PBEsol on HSE06 geometries predicts that iridium in an interstitial position in α-alumina (charge +2, spin 1/2, about Ci symmetry, nucleus: Al with 6 O at 1.81 to 2.09 Å, 2.87 Å from the atom with the most spin, mean of 2 alike) has a ²⁷Al C_Q of 2.77 MHz and a spin density integrated over the atom's Voronoi cell of -0.001 electrons. r2SCAN+rVV10 predicts that W(NtBu)2(NMe2)2 adsorbed on bare Ti(0001) (associative (non-dissociative) adsorption at 0.64 nm⁻²) (remark: partly dissociated, with a bond stretched by over 18%; the slab's magnetism is unchecked; the slab's magnetism is probably much exaggerated; at best metastable, as a reacted form is lower in r2SCAN+rVV10) has a largest change in carbon-nitrogen bond length on adsorption of 0.080 Å.